compound & system & method & remark & net Bader charge of the oxygen atom in the ground state [e] & atoms-in-molecules (AIM) charge on O with the core vacancy present and its charge counted [e] \\
\hline
hydroxylated (-111) surface of monoclinic HfO2 with 2.3 terminal and 2.3 bridging OH groups per nm² & surface O atom (bonded to 3 Hf, and to W of the adsorbate; 1.0 Å below the adsorbate-free surface's top heavy atom) beside the adsorbed product of the step O-H* + WCl5 → O-WCl4* + HCl, coverage = 0.76/nm2 & r²SCAN on r²SCAN+rVV10 geometries & the product may have lower forms & -1.33 & -0.83 \\